DFT results

Formula, Symmetry, System, Method, Remark, Result
amorphous In-Zn oxide (In:Zn = 1:5), -, "O atom (bonded to 4 Zn; 3.98 Å from the defect) at an O vacancy holding two H (charge +2; as one H on metal and a hydroxyl; the missing O was bonded to 2 In and 2 Zn; nearest metals Zn at 1.8 Å, In at 2.4 Å, In at 2.4 Å, Zn at 2.8 Å and Zn at 3.6 Å)", HSE06 on r2SCAN geometries, such values missed their lab check; a learned potential made the glass, electric quadrupole coupling constant C_Q of the O-17 nucleus 1.94 MHz
4H-carborundum, -, "antisite C on the Si sublattice neighboring a Mg-for-Si substitution, 4H polytype, charge +1, spin 3/2, on the hexagonal site of Si and the quasi-cubic site of Si, about Cs symmetry, nucleus: Si with 4 C at 1.85 to 1.88 Å, 1.85 Å from the atom with the most spin, mean of 2 alike", PBEsol on HSE06 geometries, the isotropic part lacks core polarization, isotropic ²⁹Si hyperfine parameter A_iso 11.7 MHz; ²⁹Si anisotropic hyperfine parameter b (with A∥ = a + 2b) -0.50 MHz
gas-phase protolytic ligand exchange between RuCl4 and HN(CH3)2 forming Ru(N(CH3)2)Cl3 and HCl, -, -, ωB97X-D3(BJ), -, H–N interatomic distance for the bond undergoing reaction in the second reactant 1.01 Å; Mayer bond order of the reacting H-N bond in the second reactant 0.98
wurtzite BeO, P63mc, "P on Be's site, charge +1, no free-carrier scattering, 1e20 defects/cm³, averaged over directions", r2SCAN + T-matrix and Boltzmann transport, this method missed its lab check on dopants that give free carriers; the defect's scattering is probably a little low, lattice thermal conductivity κ_L at 200 K 129 W/mK; lattice thermal conductivity κ_L at 400 K 101 W/mK; lattice thermal conductivity κ_L at 600 K 77.9 W/mK
α-gallium mononitride, -, "Ca-for-Ga substitution neighboring a S-for-N substitution, charge state 0", DFT-r2SCAN, -, ⟨q_Bader⟩ over 3 N atoms at 2.6 Å from the defect centre -1.67 e; ⟨q_Bader⟩ over 3 Ga atoms at 2.9 Å from the defect centre 1.55 e; Bader effective charge of an individual N atom at a distance of 3.8 Å from the defect center -1.63 e; ⟨q_Bader⟩ over 3 Ga atoms at 3.9 Å from the defect centre 1.59 e; ⟨q_Bader⟩ over 3 N atoms at 4.3 Å from the defect centre -1.61 e; Bader effective charge of an individual Ga atom at a distance of 4.5 Å from the defect center 1.63 e
F⁻-assisted hydrolysis of the Si–O bond in SiF3-OSiH3 (SiO2 cluster model) in aqueous solution, -, "extra explicit waters: 3, etchant: 1 M, mechanism: associative, path: alternative to the lowest found", ωB97M-V/C-PCM//B3LYP-D4, "this method missed its lab check; rough, as a constrained structure stands in for a saddle", activation free energy at 25 °C (largest rise from the reactants or any earlier minimum) 43.1 kJ/mol
"rearranged surface-fluorinated m-HfO2(-111) slab bearing F, with HF adsorbed at an areal density of 3.1 nm⁻²", -, 1.31 nm^2 surface supercell, r2SCAN+rVV10, "a rebuilt layer, which a real surface needn't reach", "pre-modification mean Bader charge of surface Hf that becomes bonded to 1 added F 2.79 e; ⟨q_Bader⟩ after modification, surface Hf coordinated by 1 added F 2.82 e; pre-modification mean length of intact back-bonds to F and O at surface Hf sites that receive 1 added F 2.151 Å; average length of intact back bonds to F and O after modification, for surface Hf bonded to 1 added F 2.151 Å"
reaction of Cu(iPr-amd) with NH2 in the gas phase to form Cu(CH3CH(CH3)NC(CH2)NCH(CH3)CH3) + NH3, -, "iPr-amd: N,N'-diisopropylacetamidinate", ωB97X-D3(BJ), -, "Hirshfeld stockholder charge on the first product's copper atom 0.37 e; r_N–H (new bond in product 2) 1.01 Å; Mayer bond order (MBO) of the newly formed N–H bond in the second product 1.00; q(N) (Hirshfeld, second product) -0.33 e"
"silicon (111) surface, initially bare with a (2×2) adatom and rest-atom structure, with 5.2 × 10¹⁴ I atoms/cm² adsorbed", -, "removal of one surface atom as SiI2(g), 1.53 nm^2 surface supercell", RPBE//r2SCAN+rVV10, "not checked against measurements; a rebuilt layer, which a real surface needn't reach; an upper bound", "E_rem, lowest value among the sites found, any ligands sourced from the surface 2.37 eV"
LaCl3(10-10), -, "reaction La(en)* + 3 Cl* → La vacancy + LaCl3(en)(g) (en = ethylenediamine) at a top La atom (originally bonded to 8 Cl), 1.96 nm^2 surface supercell", HSE06-D3(BJ)//r2SCAN+rVV10, not checked against measurements, desorption energy (E_des) of the etch product 4.96 eV
polar orthorhombic (Pca21) ZrO2 with Sn on 6.25% of the cation sites, -, "(001) layer biaxially strained by +2%, one Zr30Sn2O64 quasirandom cell, no configurational averaging", r2SCAN+rVV10, -, ECN of Sn 5.9; average first-shell bond length of Sn 2.091 Å; ECN of Zr 6.5; average first-shell bond length of Zr 2.152 Å; ECN of O 3.3; average first-shell bond length of O 2.149 Å
reaction of [Sn(NH2OH)(H2O)4]²⁺ with NH2OH in water to give [Sn(NH2OH)2(H2O)2]²⁺ and 2 H2O, -, "ligand, in any protonation state: hydroxylamine", PBE0-D3(BJ)/SMD//B3LYP-D4 with no outer waters, the same calculation in ωB97M-V/SMD missed its lab check; the method's mean absolute error on like measurements is 10.0 log units, log10 K_assoc at T = 25 °C 4.9
"elementary step N2H4* ⟶ NH2NH* + H* on a Ru(0001) surface precovered with trimethylenemethane, C(CH2)3, at 2.9 nm⁻²", -, "1.02 nm² cell, tmm: trimethylenemethane", r2SCAN+rVV10//rev-vdW-DF2, the same calculation in rev-vdW-DF2 missed its lab check on clean surfaces' barriers; any barrier to entering the layer is left out, "E_a,app (from the gas-phase reactant) -0.14 eV"
a-Ga-Zn-O (cation ratio Ga:Zn = 1:1), -, "O atom (neighbours Ga at 1.86 Å (which has 4 O), Ga at 1.88 Å (4 O), Zn at 2.04 Å (4 O); 3.5 Å from the defect) at an O vacancy (charge 0; the missing O was bonded to 2 Ga and 1 Zn; nearest metals Ga at 1.2 Å, Ga at 1.7 Å, Zn at 2.7 Å, Ga at 3.1 Å and Zn at 3.3 Å), 1 eV smearing, energy calibration from the experimental ZnO peak position", r2SCAN with half a core hole, not checked against measurements; a learned potential made the glass, X-ray absorption cross-section σ at O K-edge peak 1 of 3 1.19 Mb; σ_abs at O K-edge peak 2 of 3 1.35 Mb; O K-edge XANES peak cross-section (peak 3 of 3) 0.63 Mb
NbP, I41md, "free-standing 1.09 nm thick (112) film, 10 atomic layers, unlike faces with the top one Nb-terminated, with 3.4 N atoms/nm² adsorbed in an ordered layer on the top face", RPBE on rescaled r2SCAN geometries, functionals differ widely on its moments, largest local magnetic moment on any atom 0.15 μ_B; lowest signed atom-resolved magnetic moment (positive along the largest moment) -0.02 μ_B; Σμ_i over all atoms in the 21-atom cell 0.18 μ_B
Re/graphene (single adatom), -, before reaction with the surface, DFT-PBEsol, the same calculation in r2SCAN+rVV10 missed its lab check, binding energy relative to the free atom (positive = bound) 0.76 eV
GaAs(110) slab with a single H adsorbed on every top-layer As and a single OH on every top-layer Ga, -, "band of the O-H stretch of OH bonded to Ga (the lower in wavenumber of 2 such; one mode per cell) at the reacting site after the step O-H* + SiMe3(NMe2) → O-SiMe3* + HNMe2, supercell cross-section 1.4 nm²", DFT-PBEsol, the product may have lower forms, average interatomic distance in the bonds that stretch 0.985 Å
"Si_2Ge≡Ge• dangling bond with added F, near the SiO2/relaxed Si0.75Ge0.25(001) interface", -, "located in Si0.75Ge0.25, interface 1 at a distance of 1.4 Å", DFT-HSE06, one site in one model; shallow levels aren't counted; a lower structure may be missing, stable charge from the valence band maximum to the conduction band minimum of Si0.75Ge0.25 0.00 e
ZrSiO4, I41/amd, "P on Si's site next to P on Si's site, in its lowest form at each charge", DFT-HSE06, the pair may not be bound; not checked against measurements, "relaxation volume for q = -2, E_F at the VBM 11.0 Å^3; relaxation volume for q = -2, E_F at the CBM 2.2 Å^3; rate of change of the formation energy with equibiaxial tensile strain in (001), charge -2, Fermi level at the top of the valence band -66 meV/%; minimum ∂E_form/∂ε over orientations, uniaxial tension along [100] with lateral relaxation, charge state -2, Fermi level at E_v -39 meV/%; max. dE_f/dε over orientations (uniaxial stress ∥ [100], tensile ε > 0, q = -2, E_F = E_VBM) -24 meV/%"
amorphous In-Zn oxide (In:Zn = 1:1), -, "O atom (neighbours Zn at 1.95 Å (which has 4 O), In at 2.07 Å (5 O), In at 2.13 Å (5 O); 3.56 Å from the defect) at an O vacancy (charge 0; the missing O was bonded to 1 In and 3 Zn; nearest metals In at 1.5 Å, Zn at 1.9 Å, Zn at 2.2 Å, Zn at 2.9 Å and Zn at 3.3 Å)", r2SCAN with a full core hole, such values missed their lab check; a learned potential made the glass, defect-induced shift of the same atom's O K-edge onset -0.47 eV; O K-edge XAS centroid shift vs. the same atom in the defect-free structure -0.06 eV
reaction 11/8 Mo5Si3(s) + MoO2Br2(g) → 21/8 Mo3Si(s) + SiO2(s) + 1/2 SiBr4(g), -, -, optB88-vdW//rev-vdW-DF2, "this method missed its lab check, putting depositions too far uphill", ZPE-uncorrected reaction energy (electronic energies only) -3.89 eV; reaction free energy at 200 °C with each gas at 1 bar -3.13 eV; reaction free energy at 300 °C with each gas at 1 bar -2.99 eV; reaction free energy at 400 °C with each gas at 1 bar -2.85 eV
trimolybdenum silicide (Mo3Si), No. 223, "Cr3Si-type, uniaxial tension along [100], other stress components relaxed", DFT-r2SCAN, -, interatomic distance for the most elongated Mo–Mo neighbor pair under 0% tensile strain 2.442 Å; interatomic distance for the most elongated Mo–Mo neighbor pair under 1% tensile strain 2.467 Å; interatomic distance for the most elongated Mo–Mo neighbor pair under 2.5% tensile strain 2.503 Å; interatomic distance for the most elongated Mo–Mo neighbor pair under 5% tensile strain 2.565 Å; interatomic distance for the most elongated Mo–Mo neighbor pair under 7.5% tensile strain 2.626 Å; interatomic distance for the most elongated Mo–Mo neighbor pair under 10% tensile strain 2.687 Å
a-In-Ga-O (cation ratio In:Ga = 3:1), -, "O atom (bonded to 3 In and 1 Ga; 2.91 Å from the defect) at an O vacancy holding one H (charge +1; as H on metal; the missing O was bonded to 3 In and 1 Ga; nearest metals Ga at 1.8 Å, In at 2.2 Å, In at 2.3 Å, In at 2.8 Å and Ga at 3.4 Å)", DFT-r2SCAN, "not checked against measurements; a learned potential made the glass; without the cell's charged background, about 0.2 eV higher per unit of positive charge; with the core hole its sign may differ", "initial-state O 1s binding energy relative to the average for oxygen in the defect-free film 0.21 eV; ΔE_B(O 1s, initial state) with respect to the same site in the defect-free cell 0.16 eV"
Ga on Sn's site in free-standing monolayer SnSe (puckered), -, -, r2SCAN+rVV10+SOC, such values missed their lab check, (-/+) transition level above the valence band 0.61 eV; (-/+) transition level below the conduction band 0.69 eV; (+1/-1) charge transition level relative to the vacuum level -4.03 eV